* HfZrO4 (space group Pc), F on O's site, on the O site with 1 Hf + 2 Zr neighbours at a mean 2.11 Å, net spin 1 μB at charge 0 and 0 μB at charge -1: HISS + one-dimensional multiphonon theory with HSE06 coupling (remark: such values missed their lab check badly, and real capture can be far faster) direct NMP electron capture cross section, 300 K, charge state 0 1.1e-18 cm²
* zinc-blende AsGa (space group F4̄3m, No. 216), pair made of arsenic-site tellurium and the arsenic vacancy (TeAs–VAs), net spin 1 μB at charge +1 and 0 μB at charge 0: r2SCAN + one-dimensional multiphonon theory with HSE06 coupling (remark: one charge is never the lowest (negative U); one vibration describes it poorly; from an extrapolated curve; such values missed their lab check badly, and real capture can be far faster) hole capture cross-section σp at 300 K via direct multiphonon emission, defect charge q = 0 before capture 2.4e-15 cm²
* BN (space group F4̄3m, No. 216), boron-on-nitrogen antisite defect (BN), net spin 1 μB at charge -1 and 0 μB at charge -2: r2SCAN + one-dimensional multiphonon theory with HSE06 coupling (remark: the carrier changes its orbital on the way; from an extrapolated curve; other routes probably dominate; such values missed their lab check badly, and real capture can be far faster) hole capture cross-section σp at 300 K via direct multiphonon emission, defect charge q = -2 before capture 5.8e-21 cm²
* baddeleyite (O₂Zr), oxygen-site chlorine (ClO), on the O site with 3 Zr neighbours at a mean 2.09 Å, net spin 0 μB at charge +3 and 1 μB at charge +2, in a metastable form at charge +2: HISS + one-dimensional multiphonon theory with HSE06 coupling (remark: it has rearranged away from the named sites; the same atoms are lower as another defect; one charge is never the lowest (negative U); one vibration describes it poorly; from an extrapolated curve; near or past the s-wave limit, so it only shows fast capture; such values missed their lab check badly, and real capture can be far faster) direct NMP electron capture cross section, 300 K, charge state +3 1.2e-14 cm²